Calculated properties

At the r2SCAN level, zinc orthovanadate (space group R-3m) shows a net spin moment of 0.00 μB per atom.